First-principles data

CdGa$_{4}$As$_{4}$Te (space group R3m, #160) | SOGGA | enthalpy of formation: -0.23 eV per atom
chalcopyrite copper indium telluride | SOGGA | enthalpy of formation: -0.18 eV per atom [measured: formation enthalpy = -107.1 kJ/mol]
CuBSSe (space group I212121) | r2SCAN+D4 | enthalpy of formation: -0.35 eV per atom
Ti2TaNi (space group P4/mmm) | rVV10 | enthalpy of formation: -0.19 eV per atom
hafnium manganese germanide HfMnGe (space group P$\bar{6}$2m, #189) | TPSS (remark: doubtful: it includes the strain energy of another functional's geometry) | enthalpy of formation: -0.58 eV per atom
In-Sn-Bi compound In$_{2}$SnBi$_{2}$ (space group C2/m, #12) | HSE06 hybrid DFT | enthalpy of formation: 0.08 eV per atom
cesium rubidium aluminum sulfide CsRbAl$_{2}$S$_{4}$ (space group C2, #5) | PET-MAD-S 1.6 (machine-learned potential) | enthalpy of formation: -1.56 eV per atom
scandium zinc oxide Sc$_{2}$ZnO$_{4}$ (space group R3m, #160) | MACE-MPA-0 (machine-learned potential) | enthalpy of formation: -2.99 eV per atom
Cd7Sn (space group Fm-3m) | r2SCAN+SOC | enthalpy of formation: 0.06 eV per atom
zinc-blende indium bismuthide | RPA@r2SCAN | enthalpy of formation: 0.01 eV per atom
titanium tungsten tantalum carbide TiWTaC$_{3}$ (space group P3m1, #156) | DFT (PBEsol) | enthalpy of formation: -0.54 eV per atom
cesium beryllium antimonide Cs$_{4}$BeSb$_{2}$ (space group R$\bar{3}$m, #166) | PET-OMat-S (machine-learned potential) | enthalpy of formation: -0.36 eV per atom
YScSb (space group P4/nmm) | DFT (PBEsol) | enthalpy of formation: -0.94 eV per atom
Sr$_{4}$AsBiO (space group I4mm, #107) | r2SCAN+D3(BJ) (remark: doubtful: it includes the strain energy of another functional's geometry) | enthalpy of formation: -1.83 eV per atom
barium silver oxide Ba$_{2}$AgO$_{4}$ (space group I4/mmm, #139) | r2SCAN+D4 | enthalpy of formation: -1.87 eV per atom
La$_{2}$AlSbTe$_{6}$ (space group Cm, #8) | r2SCAN+D3(BJ)-ATM | enthalpy of formation: -0.96 eV per atom
CdBe4S2Se3 (space group R3m) | DFT-LDA | enthalpy of formation: -0.82 eV per atom
Sc-Ti-Ir compound ScTiIr (space group P$\bar{6}$2m, #189) | HSE06 hybrid DFT | enthalpy of formation: -0.86 eV per atom
Ti4CuC2Sb (space group P-6m2) | HSE06 hybrid DFT (remark: doubtful: it includes the strain energy of another functional's geometry) | enthalpy of formation: -0.62 eV per atom
KLa$_{2}$TaS$_{4}$O$_{2}$ (space group P$\bar{1}$, #2) | BLYP | enthalpy of formation: -2.32 eV per atom
Mg2GaBiO6 (space group R3) | DFT-LDA (remark: doubtful: it includes the strain energy of another functional's geometry) | enthalpy of formation: -2.25 eV per atom
CsRbNa4Cu2S4 (space group Cmmm) | r2SCAN+D4 (remark: doubtful: it includes the strain energy of another functional's geometry) | enthalpy of formation: -1.08 eV per atom
In2Ga2AlP5 (space group R3m) | HSE06 hybrid DFT (remark: doubtful: it includes the strain energy of another functional's geometry) | enthalpy of formation: -0.44 eV per atom
ZrTiNb2N4 (space group Pmm2) | LAK (remark: doubtful: it includes the strain energy of another functional's geometry) | enthalpy of formation: -1.38 eV per atom
V8NiPd (space group Cmmm) | rev-vdW-DF2 (remark: doubtful: it includes the strain energy of another functional's geometry) | enthalpy of formation: -0.06 eV per atom
GaSbNP (space group P3m1, #156) | MS2 (remark: doubtful: it includes the strain energy of another functional's geometry) | enthalpy of formation: 0.14 eV per atom
lanthanum silver indium oxide LaAg$_{2}$InO$_{4}$ (space group P$\bar{3}$m1, #164) | rMS-RPBEl | enthalpy of formation: -1.42 eV per atom
CsRb3As4H4 (space group P1) | HSE06 hybrid DFT | enthalpy of formation: -0.32 eV per atom
Nb-Ru compound NbRu$_{7}$ (space group Cmm2, #35) | PET-OMat-S (machine-learned potential) | enthalpy of formation: -0.05 eV per atom
Sr2CdIn3 (space group Cm) | HSE06 hybrid DFT | enthalpy of formation: -0.50 eV per atom
hafnium titanium molybdenum nitride Hf$_{2}$Ti$_{3}$MoN$_{6}$ (space group P$\bar{3}$m1, #164) | HSE06 hybrid DFT (remark: doubtful: it includes the strain energy of another functional's geometry) | enthalpy of formation: -1.48 eV per atom
Ti-Ir-Zn-Al compound TiIrZnAl (space group F$\bar{4}$3m, #216) | rVV10 | enthalpy of formation: -0.62 eV per atom